Computed values

| formula | space group | case | theory | result |
|---|---|---|---|---|
| tetragonal Be15InP32Sn16(100) surface | P-4 | - | r²SCAN | surface energy 0.99 J/m2 |
| tetragonal CuGa2Te4 | I-42m | - | r²SCAN+rVV10 | formation energy -0.28 eV/atom |
| BaPtGe3 | I4mm | (100) surface | RPBE | adsorption energy of whole CO2 in RPBE -0.45 eV |
| V12Ni | R-3m | - | revTPSS | density 6.48 g/cm³; states at Fermi level 0.84 per eV per atom |
| monoclinic digallium trisulfide | - | - | the study of doping limits (r²SCAN+rVV10, against HSE06's band edges) | n-type doping limit below the conduction-band bottom 0.25 eV; p-type doping limit above the valence-band top 0.29 eV |
| hexagonal Al3BaErN4O3Si | P6_3mc | - | r²SCAN+rVV10 | volume 12.3 Å³/atom |
| Hg8Bi | P-1 | - | LDA | bulk modulus 50 GPa |
| monoclinic lanthanum orthovanadate | - | - | r²SCAN | density 5.04 g/cm³; energy above competing phases 10 meV/atom; cohesive energy 6.60 eV/atom |